Calculated properties

InBi (P4/nmm)
functional: DFT (LDA)
density: 9.44 g/cm³
states at Fermi level: 0.20 per eV per atom

TaTeSe (R3m)
functional: optB86b-vdW
density: 8.82 g/cm³
states at Fermi level: 1.136 per eV per atom

Tm₃TiBi₅ (#193)
functional: r²SCAN+rVV10
density: 11.28 g/cm³
states at Fermi level: 0.339 per eV per atom

Ir₆PtB₃ (#160)
functional: DFT-PBEsol
density: 19.09 g/cm³
states at Fermi level: 0.68 per eV per atom